Computed values

[r2SCAN+rVV10] wurtzite Al0.75Sc0.25N co-doped with Zn (8.33% of cation sites) and Zr (8.33% of cation sites), stress-free, one quasi-random Al28Sc12Zr4Zn4N48 cell: effective CN of Al = 3.9, average bond length of Al = 1.903 Å, effective CN of Zr = 4.0, average bond length of Zr = 2.059 Å, effective CN of Sc = 4.0, average bond length of Sc = 2.084 Å
[r2SCAN+rVV10] AlN, layered hexagonal, buckling suppressed by constraint, Sc dopant on 50% of cation sites, clamped to the wurtzite phase's (0001) plane at +1% biaxial strain, one quasi-random Al24Sc24N48 cell: effective CN of Al = 4.1, average bond length of Al = 1.941 Å, effective CN of Sc = 4.7, average bond length of Sc = 2.099 Å, effective CN of N = 4.3, average bond length of N = 2.011 Å
[r2SCAN+rVV10] rutile TiO2 with 1 Al for Ti and 1 Ta for Ti in 8 formula units, lowest arrangement found, (110) film clamped to the lattice of SnO2, space group Cm (remark: not checked against measurements; functionals give different space groups; for one orientation of the dopants): effective coordination number (ECN) of aluminum = 5.8, maximum aluminum offset with respect to its site in the ideal structure = 0.10 Å, average Ta bond length = 1.966 Å, minimum first-shell bond length R_min of Ta = 1.913 Å, effective coordination number (ECN) of tantalum = 5.1, maximum tantalum offset with respect to its site in the ideal structure = 0.23 Å
[r2SCAN+rVV10] Al0.67Sc0.33N, layered hexagonal, buckling suppressed by constraint, La dopant on 2.08% of cation sites, stress-free, one quasi-random Al31Sc16LaN48 cell: effective CN of Al = 4.5, average bond length of Al = 1.979 Å, effective CN of Sc = 4.8, average bond length of Sc = 2.114 Å, effective CN of La = 4.9, average bond length of La = 2.324 Å
[r2SCAN+rVV10] layered hexagonal (held flat) Al0.67Sc0.33N with B on 8.33% of the cation sites, clamped to the wurtzite phase's (0001) plane at -3% biaxial strain, one quasi-random Al28Sc16B4N48 cell: effective CN of Al = 3.4, average bond length of Al = 1.814 Å, effective CN of Sc = 3.9, average bond length of Sc = 2.023 Å, effective CN of B = 2.9, average bond length of B = 1.466 Å
[r2SCAN+rVV10] Al0.67Sc0.33N in the wurtzite structure with 4.17% C and 4.17% O anion substitution, stress-free, one quasi-random Al32Sc16C2N44O2 cell: effective CN of Al = 4.0, average bond length of Al = 1.909 Å, effective CN of Sc = 4.1, average bond length of Sc = 2.084 Å, effective CN of N = 3.8, average bond length of N = 1.946 Å
[r2SCAN+rVV10] layered hexagonal AlN (held flat) where O fills 6.25% of the anion sites and compensating vacancies fill 2.08% of the cation sites, stress-free, Al47N45O3 cell: effective CN of Al = 4.7, average bond length of Al = 1.939 Å, effective CN of N = 4.7, average bond length of N = 1.942 Å, effective CN of O = 3.5, average bond length of O = 1.896 Å
[r2SCAN+rVV10] Al/Ta co-substituted rutile TiO2 (1 Al and 1 Ta per 8 f.u., each replacing one Ti), lowest arrangement found, (110) film at 0% biaxial strain, space group Cm (remark: not checked against measurements; for one orientation of the dopants): effective coordination number (ECN) of aluminum = 6, maximum aluminum offset with respect to its site in the ideal structure = 0.01 Å, average Ta bond length = 1.975 Å, minimum first-shell bond length R_min of Ta = 1.954 Å, effective coordination number (ECN) of tantalum = 6, maximum tantalum offset with respect to its site in the ideal structure = 0.04 Å
[r2SCAN+rVV10] Dy-doped wurtzite AlN with Dy on 16.7% of cation sites, stress-free, one quasi-random Al40Dy8N48 cell: effective CN of Al = 4.0, average bond length of Al = 1.907 Å, effective CN of Dy = 4.0, average bond length of Dy = 2.212 Å, effective CN of N = 3.7, average bond length of N = 1.924 Å
[r2SCAN+rVV10] wurtzite AlN doped with Hf (18.8% of cation sites), charge-compensated by cation vacancies (6.25% of cation sites), stress-free, one quasi-random Al36Hf9N48 cell: effective CN of Al = 4.0, average bond length of Al = 1.896 Å, effective CN of Hf = 4.1, average bond length of Hf = 2.058 Å, effective CN of N = 3.6, average bond length of N = 1.917 Å
[r2SCAN+rVV10] zinc blende AlN with Ca on 8.33% of the cation sites and O on 8.33% of the anion sites, stress-free, one quasi-random Al44Ca4N44O4 cell: effective CN of Al = 4.0, average bond length of Al = 1.892 Å, effective CN of Ca = 4.0, average bond length of Ca = 2.220 Å, effective CN of N = 3.8, average bond length of N = 1.897 Å
[r2SCAN+rVV10] wurtzite AlN co-doped with Mg (8.33% of cation sites) and Zr (8.33% of cation sites), (0001) film at +1% biaxial strain, one quasi-random Al40Mg4Zr4N48 cell: effective CN of Al = 4.0, average bond length of Al = 1.905 Å, effective CN of Mg = 4.0, average bond length of Mg = 2.067 Å, effective CN of Zr = 4.0, average bond length of Zr = 2.065 Å